Simulation summary

With PBEsol, we obtain for HoIn3 intermetallic (Pm-3m) a rise of pressure for each kelvin at fixed volume and 300 K by PBEsol of 3.35 MPa/K and an absolute value of the change of pressure for each kelvin at fixed volume and 300 K by PBEsol of 3.35 MPa/K.

Calculations on LiLaI2 (lithium lanthanum iodide) (R-3m) with PBEsol yield a rise of pressure for each kelvin at fixed volume and 300 K by PBEsol of 2.76 MPa/K and an adiabatic warming under pressure at 300 K by PBEsol of 16.7 K/GPa.

With PBEsol, we obtain for AgCd (Pnma) a rise of pressure for each kelvin at fixed volume and 300 K by PBEsol of 5.96 MPa/K.

With PBEsol, we obtain for LaRhGeSi (Cmcm) a rise of pressure for each kelvin at fixed volume and 300 K by PBEsol of 3.04 MPa/K.

With PBEsol, we obtain for Ca2RuH6 (calcium ruthenium hydride) (Fm-3m) a rise of pressure for each kelvin at fixed volume and 300 K by PBEsol of 3.02 MPa/K.

With PBEsol, we obtain for LaTc2P2 (I4/mmm) a rise of pressure for each kelvin at fixed volume and 300 K by PBEsol of 2.98 MPa/K.

With PBEsol, we obtain for ordered Ga0.25Al0.75 (Pm-3m) a rise of pressure for each kelvin at fixed volume and 300 K by PBEsol of 5.22 MPa/K.

With PBEsol, we obtain for Hf6OsSb2 (P-62m) a rise of pressure for each kelvin at fixed volume and 300 K by PBEsol of 3.61 MPa/K and an absolute value of the change of pressure for each kelvin at fixed volume and 300 K by PBEsol of 3.61 MPa/K.

With PBEsol, we obtain for Zn2Al (Cmmm) a rise of pressure for each kelvin at fixed volume and 300 K by PBEsol of 6.01 MPa/K and a product of the bulk modulus and the squared mean linear expansion at 300 K by PBEsol of 44.9 J/(m³ K²).

With PBEsol, we obtain for zirconium monogermanide (ZrGe) (Fm-3m) a rise of pressure for each kelvin at fixed volume and 300 K by PBEsol of 2.73 MPa/K.

Calculations on W2Mo (P-3m1) with PBEsol yield a rise of pressure for each kelvin at fixed volume and 300 K by PBEsol of 4.23 MPa/K and an absolute value of the mean linear thermal expansion at 300 K by PBEsol of 4.6 10⁻⁶/K.

Calculations on half-Heusler SnIrNb with PBEsol yield a rise of pressure for each kelvin at fixed volume and 300 K by PBEsol of 3.31 MPa/K and an absolute value of the mean linear thermal expansion at 300 K by PBEsol of 5.9 10⁻⁶/K.

With PBEsol, we obtain for L10 InMg a rise of pressure for each kelvin at fixed volume and 300 K by PBEsol of 3.44 MPa/K and an adiabatic warming under pressure at 300 K by PBEsol of 12.9 K/GPa.

Calculations on PaIr3 (Pm-3m) with PBEsol yield a rise of pressure for each kelvin at fixed volume and 300 K by PBEsol of 5.29 MPa/K and an absolute value of the mean linear thermal expansion at 300 K by PBEsol of 6.3 10⁻⁶/K.

With PBEsol, we obtain for Li2PrBr3 (lithium praseodymium bromide) (R3m) a rise of pressure for each kelvin at fixed volume and 300 K by PBEsol of 3.44 MPa/K and an adiabatic warming under pressure at 300 K by PBEsol of 15.7 K/GPa.

With PBEsol, we obtain for PmRu2P2 (I4/mmm) a rise of pressure for each kelvin at fixed volume and 300 K by PBEsol of 4.22 MPa/K and an absolute value of the mean linear thermal expansion at 300 K by PBEsol of 9.3 10⁻⁶/K.

Calculations on zirconium monoarsenide (ZrAs) (Fm-3m) with PBEsol yield a rise of pressure for each kelvin at fixed volume and 300 K by PBEsol of 3.92 MPa/K.

Calculations on LaC8 (lanthanum carbide) (P6/mmm) with PBEsol yield a rise of pressure for each kelvin at fixed volume and 300 K by PBEsol of 0.94 MPa/K.

Calculations on Rh3Te4 (C2/m) with PBEsol yield a rise of pressure for each kelvin at fixed volume and 300 K by PBEsol of 2.66 MPa/K and an absolute value of the mean linear thermal expansion at 300 K by PBEsol of 8.8 10⁻⁶/K.

With PBEsol, we obtain for TcThPO (P4/nmm) a rise of pressure for each kelvin at fixed volume and 300 K by PBEsol of 3.46 MPa/K and an absolute value of the mean linear thermal expansion at 300 K by PBEsol of 7.0 10⁻⁶/K.

Calculations on niobium tin carbide MAX phase with PBEsol yield a rise of pressure for each kelvin at fixed volume and 300 K by PBEsol of 3.61 MPa/K and an absolute value of the mean linear thermal expansion at 300 K by PBEsol of 6.9 10⁻⁶/K.

Calculations on Sc2Ni4PbSn intermetallic (P4/mmm) with PBEsol yield a rise of pressure for each kelvin at fixed volume and 300 K by PBEsol of 6.19 MPa/K.

With PBEsol, we obtain for ZrBeSi (zirconium beryllium silicide) (P6_3/mmc) a rise of pressure for each kelvin at fixed volume and 300 K by PBEsol of 3.05 MPa/K.

With PBEsol, we obtain for NbWB2 (niobium tungsten boride) (Amm2) a rise of pressure for each kelvin at fixed volume and 300 K by PBEsol of 4.87 MPa/K and an absolute value of the mean linear thermal expansion at 300 K by PBEsol of 5.2 10⁻⁶/K.